First-principles data

Fm-3m Ag(100) on Fm-3m K2SiF6(111), fit 2 by r2SCAN+rVV10 with HSE06 band edges (remark: this method failed a lab check: a barrier's change between two metals on one substrate) -> φBn 4.04 eV, φBp 6.16 eV
TiNBr/HfSe3 van der Waals heterostructure by HSE06 with r2SCAN's spin-orbit shift (remark: unreliable, as it has next to no gap) -> computed band gap of the bottom layer 1.05 eV, computed band gap of the top layer 1.60 eV
Fm-3m TiC(100) on I41/amd ZrSiO4(110) by r2SCAN+rVV10 (remark: this method failed a lab check: work of separation) -> ideal work of separation 0.921 J/m²
PbI2/HfSe3 van der Waals heterostructure by r2SCAN+rVV10 with HSE06 band edges -> band offset CBM(top layer) − CBM(bottom layer) 0.382 eV
Ag (110)/Sb2Se3 (100) interface by r2SCAN+rVV10 with HSE06 band edges (remark: this method failed a lab check: a barrier's change between two metals on one substrate) -> φBn 0.219 eV, φBp 1.12 eV
NiF2 (101) deposited on Mg2PN3 (100) by r2SCAN+rVV10 -> ideal work of separation 2.33 J/m², d_min (film–substrate) 1.91 Å, interface dipole potential step ΔV 2.58 eV
HfO2/CoSn interface by r2SCAN with HSE06 band edges (remark: a learned potential made the glass; doubtful) -> φBp 3.47 eV
CoSi2 (110) deposited on cubic CdS (110) by r2SCAN+rVV10 (remark: this method failed a lab check: work of separation) -> ideal work of separation 0.957 J/m²